Crystal & Symmetry & Theory & Shear modulus (Hill average) [GPa] & Young's modulus (Hill average) [GPa] \\
\hline
ordered Sn0.25Si0.75C & No. 38 & PET-OMat-S (machine-learned potential) & 140.5 & 333.7 \\